Calculated properties

Within r²SCAN, Cs2LiMn(CN)6 in C2/m is found to have a nearest neighbours (C–N) of 1.16 Å, a nearest neighbours (Mn–C) of 1.96 Å, a nearest neighbours (Li–N) of 2.21 Å and a nearest neighbours (Cs–N) of 3.47 Å. Within r2SCAN+rVV10, elpasolite Cs2NaPuCl6 is found to have a nearest neighbours (Na–Cl) of 2.69 Å, a nearest neighbours (Pu–Cl) of 2.69 Å and a nearest neighbours (Cs–Cl) of 3.81 Å. Within r²SCAN, Ca5Ge2Sb in I4/mcm is found to have a nearest neighbours (Ge–Ge) of 2.66 Å, a nearest neighbours (Ca–Ge) of 3.08 Å and a nearest neighbours (Ca–Sb) of 3.33 Å. Tl3Np2O7 in P-1 was studied in r²SCAN, where its nearest neighbours (Np–O) equals 1.89 Å and its nearest neighbours (Tl–O) equals 2.61 Å. NaBa3N in P6_3/mmc was studied in r2SCAN+rVV10, where its nearest neighbours (Ba–N) equals 2.72 Å and its nearest neighbours (Na–Ba) equals 4.24 Å. Within r2SCAN+rVV10, Ba4AgI5 in Immm is found to have a nearest neighbours (Ag–Ba) of 3.31 Å and a nearest neighbours (Ba–I) of 3.45 Å. Within r2SCAN+rVV10, Cs9InO4 in I4/mcm is found to have a nearest neighbours (In–O) of 2.08 Å, a nearest neighbours (Cs–O) of 2.82 Å and a nearest neighbours (Cs–Cs) of 4.13 Å. Within r2SCAN+rVV10, Cs6Br3Cl2 in C2/m is found to have a nearest neighbours (Cs–Cl) of 3.49 Å and a nearest neighbours (Cs–Br) of 3.57 Å. BaU2S5 in I4/mcm was studied in r²SCAN, where its nearest neighbours (U–S) equals 2.69 Å and its nearest neighbours (Ba–S) equals 3.35 Å. Within r²SCAN, Sr8MgAl2 in Immm is found to have a nearest neighbours (Sr–Sr) of 3.42 Å, a nearest neighbours (Sr–Al) of 3.54 Å and a nearest neighbours (Sr–Mg) of 3.64 Å. DyVO3 in P2_1/c was studied in r2SCAN+U, where its nearest neighbours (V–O) equals 1.98 Å and its nearest neighbours (Dy–O) equals 2.25 Å. Within r²SCAN, Fe2GaAl in P4/mmm is found to have a nearest neighbours (Fe–Fe) of 2.60 Å, a nearest neighbours (Al–Al) of 2.61 Å and a nearest neighbours (Ga–Ga) of 2.61 Å. Within r2SCAN+U, Sr5Co3F19 in Cc is found to have a nearest neighbours (Co–F) of 1.82 Å and a nearest neighbours (Sr–F) of 2.36 Å. Ra3Yb2O5Te in P4/mmm was studied in r²SCAN, where its nearest neighbours (Yb–O) equals 2.09 Å, its nearest neighbours (Ra–O) equals 2.81 Å and its nearest neighbours (Ra–Te) equals 3.71 Å. Within r²SCAN, Ba3AlO4 in Pnma is found to have a nearest neighbours (Al–O) of 1.76 Å and a nearest neighbours (Ba–O) of 2.62 Å. Within r2SCAN+rVV10, Cs2N2F in C2/m is found to have a nearest neighbours (N–N) of 1.16 Å and a nearest neighbours (Cs–F) of 2.96 Å.